DFT results

We ran HSE06+D3 on rhombohedral YOCl and found that its calculated largest energy gap near the Fermi level is 5.854 eV and its calculated E<sub>gap</sub> (HOMO-LUMO) is 5.854 eV.
When orthorhombic Ti<sub>2</sub>F<sub>3</sub>I<sub>3</sub> (space group Amm2, No. 38) is calculated with DFT-LDA (remark: doubtful: it includes the strain energy of another functional's geometry), the formation energy from the elements is -2.20 eV atom⁻¹.
We ran GGA-PBEsol on a film with its surfaces parallel to the (001) planes of MoNi<sub>2</sub> (slab thickness of about 11 Å) and found that its density of states within about 0.2 eV of the Fermi energy is 1.056 states/eV per atom.
When a film with its surfaces parallel to the (100) planes of HfTi<sub>2</sub>Al<sub>2</sub> (≈7-Å-thick layer with the outermost Al substituted by Ga, indices in the ordered crystal's lattice basis) is calculated with MS1, the calculated electronic band gap is 0.00 eV.
We ran sX-LDA on monoclinic Ga<sub>8</sub>P<sub>2</sub>As<sub>5</sub>Sb (space group Pm, No. 6) and found that its calculated largest energy gap near the Fermi level is 0.530 eV and its calculated E<sub>gap</sub> (HOMO-LUMO) is 0.530 eV.
When hexagonal SrZnOTe (space group P6<sub>3</sub>mc, No. 186) is calculated with HSE, the calculated lowest direct band-gap energy E<sub>dir</sub> is 2.812 eV.
When Ga substituting for Ni in Nb3NiSe6 (space group P6322) (1 in 4) is calculated with HSE (remark: not the ground state), the total magnetic moment per cell is 5.261 μB and the largest local spin magnetic moment μ<sub>spin</sub> is 1.415 μB.
When Cd substituting for Hg in wurtzite-stannite Cu2HgGeS4 (space group Pmn21) (1 in 4) is calculated with HISS, the calculated largest energy gap near the Fermi level is 1.947 eV and the calculated E<sub>gap</sub> (HOMO-LUMO) is 1.947 eV. In experiments on undoped Cu2HgGeS4 (high-temperature orthorhombic, Pmn21), the band gap is 1.6 eV.
We ran DD-r²SCANH on orthorhombic TlAg<sub>3</sub>Al<sub>2</sub>F<sub>10</sub> (space group Pmm2, No. 25) and found that its calculated electronic band gap is 5.78 eV.
When a 2D slab of monoclinic Ge<sub>8</sub>S<sub>3</sub>Se<sub>3</sub>Te<sub>2</sub> (space group Cm, No. 8) (2-layer) is calculated with HISS (remark: doubtful), the EA is 3.33 eV.
When the neutral Mg vacancy (VMg) in trigonal Mg<sub>3</sub>Y<sub>3</sub>CuZnGa (space group P3, No. 143) (cell size N<sub>atoms</sub> = 27) is calculated with r²SCAN+D3(BJ), the density of states within about 0.4 eV of the Fermi energy is 0.719 states/eV per atom.
We ran GGA-PBEsol on monoclinic Y<sub>2</sub>CoSi<sub>2</sub> (space group C2/m, No. 12) and found that its average volume per atom is 18.2 Å³/atom.
When substitutional Sr on the Na site (SrNa) in trigonal Na<sub>2</sub>H<sub>6</sub>PtO<sub>6</sub> (space group P-3, No. 147) (16.7% Sr doping) is calculated with LMBJ, the total magnetic moment per cell is 1 μB and the largest local spin magnetic moment μ<sub>spin</sub> is 0.196 μB.
We ran MACE-MPA-0 (machine-learned potential) on AuAg2Sn (space group I-4m2) and found that its G<sub>VRH</sub> is 12.47 GPa, its VRH Young's modulus is 35.42 GPa, its elastic stiffness constant C<sub>11</sub> is 89.03 GPa, its elastic stiffness constant C<sub>12</sub> is 60.74 GPa, its elastic stiffness constant C<sub>13</sub> is 70.29 GPa and its elastic stiffness constant C<sub>33</sub> is 87.50 GPa.
When rhombohedral Ca<sub>2</sub>SCl<sub>2</sub> (space group R-3m, No. 166) is calculated with MACE-MPA-0+D3(BJ) (machine-learned potential), the average volume per atom is 25.4 Å³/atom.
We ran HISS on a monoclinic Ag<sub>2</sub>HgGeSSe<sub>3</sub>(010) slab (space group Cm, No. 8) (film 12.4 angstroms in thickness) and found that its calculated electronic band gap is 1.90 eV.
When tetragonal Pb<sub>3</sub>Sn<sub>2</sub>SeTe<sub>4</sub> (space group I4/mmm, No. 139) is calculated with GGA-PBEsol, the average volume per atom is 31.5 Å³/atom.
We ran r²SCAN on the (010) surface of ZrIr6Al5 (space group Cmmm) (18.8 Å film) and found that its specific surface energy is 2.35 J/m^2.
We ran r²SCAN+rVV10 on substitutional Sn on the Sc site (SnSc) in rhombohedral Sc<sub>6</sub>MoO<sub>12</sub> (space group R-3, No. 148) (1 in every 18 substituted) and found that its total magnetic moment per cell is 1 μB and its largest local spin magnetic moment μ<sub>spin</sub> is 0.571 μB.
We ran GGA-PBEsol on an orthorhombic LaBi<sub>2</sub>Sb<sub>2</sub>(001) slab (space group Cmcm, No. 63) (film 4.7 angstroms in thickness) and found that its work function Φ is 3.56 eV.
We ran GGA-PBEsol on tetragonal WMnNi<sub>2</sub> (space group I4/mmm, No. 139) and found that its minimum optical phonon frequency ω<sub>min</sub> at the Γ point (imaginary modes negative) is 175.7 1/cm.
When a sheet of ThNI (space group P4/nmm) (2 layers) is calculated with rVV10, the energy of cleavage is 0.36 J/m^2.
When the neutral O vacancy (VO) (6-fold site) in tetragonal BaCaTa<sub>2</sub>O<sub>6</sub> (space group P4/mmm, No. 123) (30-atom simulation cell, with respect to the elemental phases) is calculated with r²SCAN (remark: doubtful: a label or description may not fit the structure that was computed), the energy of formation is 6.73 eV.
When a tetragonal V<sub>2</sub>Al<sub>3</sub>(110) slab (space group P4/m, No. 83) (film 8.5 angstroms in thickness) is calculated with r²SCAN+rVV10, the work function Φ is 4.10 eV.
When Te substituting for Se in zinc-blende MgSe (space group F-43m) (1 in 27) is calculated with r²SCAN, the cell parameter a is 5.966 angstrom, the mean dopant–neighbour distance over the 4 closest atoms is 2.737 angstrom and the per-atom volume change ΔV/V<sub>0</sub> is 0.958 %.
When monoclinic PtPd<sub>3</sub>Te<sub>8</sub> (space group C2/m, No. 12) is calculated with PBEsol+DMFT, the largest paramagnetic-state d-shell local moment at long times is 0.039 μB and the largest unscreened (instantaneous) d-shell local moment is 0.812 μB.
When a neutral Ba vacancy in Ba2GaAl4Si3 (space group P-4m2) (30-atom cell, from the pure elements) is calculated with GGA-PBEsol, the energy of formation is 2.53 eV.
When monoclinic Sn<sub>5</sub>HgSe<sub>6</sub> (space group C2/m, No. 12) is calculated with r²SCAN, the calculated electronic band gap is 0.00 eV.
When a monoclinic NiSiO<sub>3</sub>(001) slab (space group C2/c, No. 15) (film 4.9 angstroms in thickness) is calculated with PET-OMat-S (machine-learned potential) (remark: doubtful: the cells may differ in a second way, such as a distortion that only some of them made, so their differences needn't come from the stated change), the specific surface energy is 1.12 J/m^2.
We ran BEEF-vdW on a hexagonal Co<sub>5</sub>Ni(10-10) slab (space group P-62m, No. 189) (film 7.4 angstroms in thickness) and found that its density of states within about 0.2 eV of the Fermi energy is 1.143 states/eV per atom and its largest local spin magnetic moment μ<sub>spin</sub> is 1.890 μB.
When a neutral F interstitial in BeH2 (space group I-42d) (48-atom cell, from the pure elements) is calculated with SevenNet-l3i5+D3(BJ) (machine-learned potential), the energy of formation is -3.88 eV.
When monoclinic IrInO<sub>4</sub> (space group P2<sub>1</sub>/c, No. 14) is calculated with GGA-PBEsol, the density of states within about 0.4 eV of the Fermi energy is 0.527 states/eV per atom.